First-principles data

Task: estimate the AM05 result for Sn4SSeTe2 in R-3m.
Answer: mean atomic volume 28.0 Å³ per atom